Relaxed structures from a DFT study of these cases, among others:
- the reaction HCl(g) → HCl(surface, split or whole) on initially bare bixbyite In2O3(111), after adsorbing 0.6 HCl per nm²
- the reaction HCl(g) → HCl(surface, split or whole) on initially bare bixbyite In2O3(111), after adsorbing 1.7 HCl per nm²
- the removal of one surface atom as H2O(g) on initially bare bixbyite In2O3(111), after adsorbing 1.7 HCl per nm²
- the reaction HCl(g) → HCl(surface, split or whole) on initially bare bixbyite In2O3(111), after adsorbing 3.4 HCl per nm²
- the removal of one surface atom as InCl3(g) on initially bare bixbyite In2O3(111), after adsorbing 3.4 HCl per nm²
- the removal of one surface atom as H2O(g) on initially bare bixbyite In2O3(111), after adsorbing 3.4 HCl per nm²
- the reaction HCl(g) → HCl(surface, split or whole) on initially bare bixbyite In2O3(111), after adsorbing 5.1 HCl per nm²
- the removal of one surface atom as InCl3(g) on initially bare bixbyite In2O3(111), after adsorbing 5.1 HCl per nm²

They can include metastable forms and reference structures, such as a clean host or a free molecule. Learned potentials proposed many of the starting structures, and made any amorphous part.

The surface at one coverage (Cl9H9In48O72), relaxed in r2SCAN+rVV10 with the first 40 atoms held:
138
Lattice="14.3236 0 0 -7.1618 12.4046 0 0 0 27" pbc="T T F"
O -0.072 6.263 2
O 1.769 9.211 2
O -1.705 9.331 2
O 3.417 6.011 2.369
O -3.668 6.436 2.37
O 0.243 12.359 2.369
O 10.505 0.03 2.508
O 8.788 2.981 2.468
O 1.933 3.287 2.508
O 5.347 3.3 2.468
O 7.343 6.12 2.468
O 9.039 9.083 2.508
In -0.003 8.268 2.784
In 6.966 1.944 2.857
In 9.152 5.06 2.857
In 5.36 5.396 2.857
In -1.804 5.543 2.966
In 3.259 8.071 2.965
In -1.463 11.191 2.966
In 10.611 2.016 3.104
In 3.6 2.203 3.105
In 1.517 5.307 3.093
In 7.267 8.181 3.105
In -3.327 8.433 3.094
In 1.802 11.065 3.093
In 0.326 2.225 3.333
In -5.4 11.005 3.333
In 5.066 11.575 3.333
O 1.904 0.682 3.372
O 12.775 1.308 3.37
O 6.798 10.41 3.373
O 5.116 0.781 3.595
O 11.085 4.04 3.595
O 5.277 7.579 3.595
O -0.346 4.232 3.854
O 3.665 9.989 3.854
O -3.326 10.585 3.854
O 1.596 7.308 4.069
O -1.633 7.364 4.07
O 0.03 10.133 4.069
O 7.247 2.238 4.949
O 5.46 5.043 4.948
O 8.777 5.149 4.947
O 10.52 1.866 5.225
O 3.491 2.37 5.234
O 7.46 8.172 5.24
O 1.94 4.852 5.339
O 1.976 11.649 5.298
O -3.925 8.301 5.357
O 0.28 1.969 5.476
O -5.59 11.142 5.491
O 5.3 11.665 5.496
In 10.564 4.04 5.742
In 2.034 0.844 5.82
In 5.378 1.295 5.761
In 5.572 7.102 5.775
In 6.879 10.194 5.84
In 12.547 1.342 5.857
In 0.015 4.13 5.985
In 7.133 4.152 5.976
In -3.546 10.32 5.983
In 3.538 10.342 5.983
In 8.725 1.15 6.122
In 1.731 6.921 6.115
In 8.962 6.959 6.149
In -2.032 7.42 6.117
In 0.289 10.466 6.115
In 3.804 4.28 6.152
O -0.321 6.194 6.479
O 1.903 9.019 6.495
O -1.599 9.551 6.512
O -1.944 3.371 6.608
O 5.198 9.034 6.575
O -3.267 12.4 6.585
O 6.827 0.107 6.722
O 10.8 5.888 6.731
O 3.816 6.418 6.743
O 5.573 3.083 7.022
O 8.875 3.316 6.975
O 7.044 6.033 7.066
O 1.569 0.916 7.897
H 8.968 3.441 7.937
O 12.632 0.939 7.954
O 7.196 10.409 7.96
O 9.207 0.761 8.078
O 0.31 3.929 8.122
O -3.785 10.186 8.144
O 3.537 10.646 8.129
O 3.322 4.099 8.217
O 9.047 7.481 8.236
O 1.539 6.951 8.311
O -1.915 7.526 8.309
O 0.345 10.361 8.323
In -0.283 6.059 8.713
In 1.983 9.09 8.725
In -1.657 9.538 8.741
In 5.258 9.501 8.73
In -3.799 12.274 8.727
In 7.398 0.037 8.837
In -1.572 3.027 8.799
In 3.432 6.143 8.905
In -3.531 6.28 8.91
In 7.121 12.366 8.936
In 10.877 0.149 9.112
In 1.832 2.837 9.112
In 5.088 3.063 9.096
In 7.467 6.256 9.134
In 8.816 9.39 9.107
O 9.173 4.883 9.279
O -1.939 5.003 9.436
O 3.776 8.158 9.405
O 5.474 5.288 9.483
O 3.567 1.722 9.602
O 6.73 1.857 9.647
O -1.825 11.563 9.558
O 6.863 8.403 9.722
O 0.049 1.927 10.001
O 11.309 2.039 9.982
O -5.46 11.382 9.985
O 5.421 11.368 9.963
H 9.17 4.501 10.173
H 5.531 5.292 10.461
Cl -0.007 8.389 10.54
H -1.778 11.668 10.534
H 10.731 2.421 10.657
H 6.736 8.196 10.667
Cl 1.949 4.941 10.758
Cl -3.833 8.282 10.755
Cl 1.904 11.78 10.816
H -0.03 1.65 10.945
H 5.717 11.469 10.908
H -5.72 11.576 10.931
Cl 7.496 6.212 11.592
In 6.947 1.919 11.706
Cl 5.082 3.466 11.891
Cl 9.018 2.919 12.204
Cl 7.143 12.257 12.182
Cl -1.097 12.311 12.565

The surface at one coverage (Cl9H9In48O72), relaxed in r2SCAN+rVV10 with the first 40 atoms held:
138
Lattice="14.3236 0 0 -7.1618 12.4046 0 0 0 27" pbc="T T F"
O -0.072 6.263 2
O 1.769 9.211 2
O -1.705 9.331 2
O 3.417 6.011 2.369
O -3.668 6.436 2.37
O 0.243 12.359 2.369
O 10.505 0.03 2.508
O 8.788 2.981 2.468
O 1.933 3.287 2.508
O 5.347 3.3 2.468
O 7.343 6.12 2.468
O 9.039 9.083 2.508
In -0.003 8.268 2.784
In 6.966 1.944 2.857
In 9.152 5.06 2.857
In 5.36 5.396 2.857
In -1.804 5.543 2.966
In 3.259 8.071 2.965
In -1.463 11.191 2.966
In 10.611 2.016 3.104
In 3.6 2.203 3.105
In 1.517 5.307 3.093
In 7.267 8.181 3.105
In -3.327 8.433 3.094
In 1.802 11.065 3.093
In 0.326 2.225 3.333
In -5.4 11.005 3.333
In 5.066 11.575 3.333
O 1.904 0.682 3.372
O 12.775 1.308 3.37
O 6.798 10.41 3.373
O 5.116 0.781 3.595
O 11.085 4.04 3.595
O 5.277 7.579 3.595
O -0.346 4.232 3.854
O 3.665 9.989 3.854
O -3.326 10.585 3.854
O 1.596 7.308 4.069
O -1.633 7.364 4.07
O 0.03 10.133 4.069
O 7.26 2.197 4.947
O 5.486 5.035 4.929
O 8.799 5.171 4.941
O 10.516 1.844 5.227
O 3.509 2.381 5.222
O 7.486 8.194 5.24
O 1.934 4.862 5.304
O 1.961 11.634 5.334
O -3.93 8.288 5.388
O 0.287 1.968 5.472
O -5.594 11.157 5.488
O 5.3 11.664 5.494
In 10.561 4.037 5.738
In 5.594 7.116 5.748
In 2.054 0.859 5.79
In 5.406 1.288 5.767
In 12.552 1.338 5.831
In 6.882 10.2 5.829
In 7.164 4.152 5.931
In 0.023 4.142 5.978
In -3.54 10.323 5.966
In 3.535 10.335 5.991
In 3.81 4.308 6.082
In 1.748 6.918 6.119
In 0.272 10.435 6.138
In 8.73 1.136 6.168
In 8.969 6.969 6.228
In -2.058 7.397 6.15
O -0.321 6.215 6.489
O 1.9 9.019 6.527
O -1.61 9.527 6.539
O 3.911 0.01 6.553
O -1.934 3.355 6.579
O 5.205 9.043 6.566
O 3.841 6.443 6.691
O 6.841 0.092 6.805
O 10.769 5.862 6.787
O 8.874 3.277 6.937
O 5.619 3.081 6.99
O 7.082 6.073 6.999
O 1.603 0.958 7.873
H 8.913 3.581 7.879
O 12.651 0.911 7.95
O 7.181 10.402 7.968
O 0.342 3.922 8.091
O 3.283 4.129 8.101
O -3.822 10.244 8.08
O 3.569 10.655 8.141
O 9.194 0.746 8.151
O 1.61 6.874 8.306
O -1.996 7.491 8.371
O 9.066 7.459 8.42
O 0.297 10.256 8.385
In -1.516 2.993 8.749
In -0.279 6.086 8.713
In 5.274 9.492 8.715
In -3.79 12.321 8.693
In 1.977 9.021 8.759
In -1.758 9.516 8.788
In 3.553 6.14 8.899
In 0.293 12.311 8.909
In 7.173 12.366 8.892
In 5.062 3.258 9.003
In 10.753 6.141 9.024
In 10.904 0.134 9.121
In 1.872 2.866 9.07
O 8.929 4.76 9.077
In 7.309 6.216 9.104
In 8.836 9.434 9.128
O -1.883 4.928 9.355
O 3.8 8.175 9.416
O 3.663 1.798 9.545
O 5.456 5.277 9.452
O -1.77 11.673 9.527
O 6.852 8.342 9.728
H 9.011 4.337 9.943
O 0.098 1.905 9.98
O 11.381 2.01 10.009
O 5.498 11.393 10.031
O -5.493 11.461 9.98
Cl 6.985 2.138 10.16
H -1.919 11.752 10.49
Cl 0.11 8.168 10.552
H 10.878 2.46 10.695
H 6.74 8.307 10.693
Cl 2.157 4.793 10.802
Cl -3.453 9.12 10.796
Cl 1.972 11.612 10.835
H 0.005 1.798 10.947
H 5.589 11.384 10.995
O 7.46 6.179 11.359
Cl 10.382 5.864 11.509
H 8.41 6.075 11.648
H 6.931 5.478 11.759
In -5.334 11.446 12.067
Cl 7.923 9.382 12.573
Cl -3.183 12.241 12.556
Cl 0.101 0.567 12.747

The surface at one coverage (Cl12H12In48O72), relaxed in r2SCAN+rVV10 with the first 40 atoms held:
144
Lattice="14.3236 0 0 -7.1618 12.4046 0 0 0 27" pbc="T T F"
O -0.072 6.263 2
O 1.769 9.211 2
O -1.705 9.331 2
O 3.417 6.011 2.369
O -3.668 6.436 2.37
O 0.243 12.359 2.369
O 10.505 0.03 2.508
O 8.788 2.981 2.468
O 1.933 3.287 2.508
O 5.347 3.3 2.468
O 7.343 6.12 2.468
O 9.039 9.083 2.508
In -0.003 8.268 2.784
In 6.966 1.944 2.857
In 9.152 5.06 2.857
In 5.36 5.396 2.857
In -1.804 5.543 2.966
In 3.259 8.071 2.965
In -1.463 11.191 2.966
In 10.611 2.016 3.104
In 3.6 2.203 3.105
In 1.517 5.307 3.093
In 7.267 8.181 3.105
In -3.327 8.433 3.094
In 1.802 11.065 3.093
In 0.326 2.225 3.333
In -5.4 11.005 3.333
In 5.066 11.575 3.333
O 1.904 0.682 3.372
O 12.775 1.308 3.37
O 6.798 10.41 3.373
O 5.116 0.781 3.595
O 11.085 4.04 3.595
O 5.277 7.579 3.595
O -0.346 4.232 3.854
O 3.665 9.989 3.854
O -3.326 10.585 3.854
O 1.596 7.308 4.069
O -1.633 7.364 4.07
O 0.03 10.133 4.069
O 5.435 5.013 4.947
O 8.795 5.17 4.932
O 7.229 2.229 4.957
O 10.513 1.861 5.227
O 3.52 2.366 5.242
O 7.469 8.191 5.224
O 1.923 4.856 5.317
O 1.974 11.662 5.3
O -3.919 8.29 5.357
O 0.28 1.975 5.484
O -5.584 11.158 5.501
O 5.312 11.669 5.483
In 5.387 1.25 5.749
In 10.548 4.04 5.738
In 2.051 0.864 5.817
In 12.544 1.337 5.832
In 5.571 7.102 5.763
In 6.886 10.196 5.833
In 7.148 4.18 5.926
In 0.013 4.149 5.984
In -3.55 10.296 5.994
In 3.551 10.357 5.977
In 1.738 6.942 6.117
In -2.028 7.395 6.124
In 0.29 10.464 6.118
In 8.722 1.149 6.159
In 3.762 4.291 6.194
In 8.947 6.976 6.158
O -0.309 6.204 6.515
O 1.916 9.052 6.484
O -1.593 9.518 6.526
O 12.362 3.36 6.608
O 5.215 9.042 6.56
O -3.258 12.381 6.603
O 10.794 5.887 6.742
O 3.806 6.445 6.699
O 6.835 0.097 6.755
O 8.853 3.302 6.944
O 5.561 3.093 6.979
O 7.055 6.047 7.011
O 12.673 0.889 7.94
O 1.652 1.009 7.904
H 5.629 3.002 7.948
H 8.934 3.576 7.886
O 7.201 10.424 7.961
O 9.212 0.736 8.118
O 0.221 3.961 8.127
O 3.609 10.692 8.107
O 3.172 4.173 8.186
O 8.981 7.537 8.232
O -3.78 10.138 8.159
O 1.568 7.018 8.305
O -1.925 7.45 8.342
O 0.339 10.332 8.336
In -1.545 2.942 8.735
In 2.02 9.14 8.719
In -1.667 9.496 8.744
In 5.289 9.499 8.717
In -3.794 12.251 8.718
In -0.209 6.084 8.78
In 3.468 6.165 8.882
In -3.637 6.348 8.902
In -7.123 12.369 8.897
In 0.268 12.386 8.907
In 10.898 0.143 9.14
In 1.85 2.931 9.131
O 9.114 4.894 9.079
In 7.39 6.252 9.135
In 8.785 9.424 9.178
O 3.772 8.209 9.348
O 5.429 5.544 9.417
O -1.978 4.97 9.521
O -1.824 11.556 9.531
Cl 6.607 2.091 9.784
O 6.857 8.375 9.751
O 3.301 1.56 9.972
O 0.071 1.903 9.979
O 11.344 2.055 9.964
H 9.278 4.489 9.961
O 5.517 11.397 10.025
O -5.448 11.454 9.982
H 5.351 4.905 10.153
H 4.122 1.927 10.335
H -2.292 4.856 10.468
H -1.955 11.59 10.507
H 10.861 2.588 10.625
Cl -0.128 8.352 10.561
Cl 1.537 5.016 10.715
H 6.577 8.294 10.689
Cl -3.905 8.233 10.788
Cl 1.99 11.556 10.786
H 0.085 1.878 10.959
H 5.636 11.239 10.976
O 7.644 6.028 11.254
H 8.523 5.723 11.55
Cl 10.482 4.555 11.711
Cl 4.822 4.039 12.083
In -5.209 11.795 12.06
Cl 4.982 7.829 12.31
Cl -2.897 11.511 12.442
Cl 7.546 10.107 12.59
Cl 1.097 1.459 12.81
In 6.212 5.86 12.79
Cl 7.327 5.598 14.79

The surface at one coverage (Cl18H18In48O72), relaxed in r2SCAN+rVV10 with the first 40 atoms held:
156
Lattice="14.3236 0 0 -7.1618 12.4046 0 0 0 27" pbc="T T F"
O -0.072 6.263 2
O 1.769 9.211 2
O -1.705 9.331 2
O 3.417 6.011 2.369
O -3.668 6.436 2.37
O 0.243 12.359 2.369
O 10.505 0.03 2.508
O 8.788 2.981 2.468
O 1.933 3.287 2.508
O 5.347 3.3 2.468
O 7.343 6.12 2.468
O 9.039 9.083 2.508
In -0.003 8.268 2.784
In 6.966 1.944 2.857
In 9.152 5.06 2.857
In 5.36 5.396 2.857
In -1.804 5.543 2.966
In 3.259 8.071 2.965
In -1.463 11.191 2.966
In 10.611 2.016 3.104
In 3.6 2.203 3.105
In 1.517 5.307 3.093
In 7.267 8.181 3.105
In -3.327 8.433 3.094
In 1.802 11.065 3.093
In 0.326 2.225 3.333
In -5.4 11.005 3.333
In 5.066 11.575 3.333
O 1.904 0.682 3.372
O 12.775 1.308 3.37
O 6.798 10.41 3.373
O 5.116 0.781 3.595
O 11.085 4.04 3.595
O 5.277 7.579 3.595
O -0.346 4.232 3.854
O 3.665 9.989 3.854
O -3.326 10.585 3.854
O 1.596 7.308 4.069
O -1.633 7.364 4.07
O 0.03 10.133 4.069
O 7.254 2.157 4.934
O 5.501 5.003 4.937
O 8.809 5.152 4.946
O 10.536 1.831 5.238
O 3.513 2.367 5.218
O 7.481 8.166 5.223
O 1.932 4.876 5.299
O -3.91 8.294 5.358
O 1.98 11.644 5.373
O 0.276 1.993 5.483
O -5.585 11.159 5.476
O 5.29 11.667 5.466
In 5.581 7.11 5.718
In 2.04 0.865 5.792
In 5.393 1.228 5.753
In 12.556 1.329 5.838
In 10.521 4.008 5.784
In 7.208 4.069 5.913
In 6.881 10.206 5.854
In 0.03 4.175 5.979
In -3.551 10.335 5.954
In 3.563 10.313 5.987
In 3.797 4.273 6.12
In 1.764 6.955 6.116
In 8.978 6.967 6.14
In -2.036 7.437 6.143
In 8.745 1.129 6.209
In 0.268 10.463 6.166
O -0.307 6.254 6.509
O 3.877 0.005 6.586
O -1.938 3.399 6.596
O 5.215 8.994 6.585
O 1.881 9.055 6.569
O -1.623 9.557 6.568
O 3.846 6.431 6.657
O 6.878 0.108 6.791
O 10.755 5.897 6.809
O 5.577 3.073 6.933
O 7.106 6.003 6.922
O 8.881 3.194 6.999
O 1.595 1.067 7.871
H 5.826 2.874 7.878
H 6.95 5.949 7.888
O 7.039 10.608 7.88
O 12.61 0.948 7.96
O 0.274 4.04 8.142
O 3.157 4.141 8.08
O -3.844 10.251 8.07
O 3.635 10.652 8.083
O 1.684 6.949 8.293
O 9.149 0.823 8.375
O -1.958 7.497 8.362
H -4.562 9.687 8.413
Cl 8.788 7.939 8.514
O 0.261 10.339 8.456
In -1.511 2.966 8.7
In -0.212 6.182 8.718
In -3.917 12.334 8.735
In 3.544 6.06 8.786
In 1.977 9.172 8.825
In 5.418 9.598 8.752
In -1.74 9.553 8.856
In -7.141 12.386 8.934
In 7.246 0.03 9.005
In -3.587 6.285 8.99
O 6.804 2.221 9.059
In 1.856 2.914 9.064
O 9.065 4.995 9.142
In 10.926 0.049 9.195
In 8.867 2.889 9.15
O -1.973 11.77 9.287
O 3.82 8.167 9.406
O -1.88 4.939 9.5
Cl 5.76 5.537 9.608
O 11.035 2.264 9.752
O 3.436 1.753 9.88
H 6.386 2.382 9.921
O 0.018 1.996 9.99
H 8.648 5.279 9.975
H 6.694 7.804 10.099
O 5.525 11.552 10.054
O -5.466 11.824 10.094
H -1.901 11.825 10.268
H 3.917 8.11 10.4
O 6.427 8.695 10.372
H -1.943 4.846 10.49
Cl 0.178 7.98 10.562
H -5.467 11.011 10.615
H 11.069 2.558 10.689
H 3.277 1.539 10.814
Cl 2.562 10.874 10.821
Cl 1.943 4.919 10.871
H 0.033 1.996 10.962
Cl -2.987 9.478 10.96
H 5.687 11.366 11.011
O -3.59 6.451 11.065
H -3.406 7.37 11.341
Cl 6.962 0.137 11.421
Cl 8.722 3.173 11.579
Cl 7.845 6.522 12.137
Cl -2.148 3.87 12.306
Cl 4.01 7.625 12.34
Cl 5.111 3.67 12.645
In 6.292 8.447 12.568
Cl 1.761 1.836 12.714
Cl 6.71 10.815 12.722
In 10.324 5.456 12.926
In 2.803 3.933 13.09
Cl -3.196 7.339 14.077
H 6.06 4.755 14.167
Cl 9.304 4.179 14.704
H 7.529 4.845 14.848
Cl 2.158 5.305 14.805
O 6.553 5.129 14.942
H 6.501 6.158 14.925
Cl 6.45 8.027 14.968
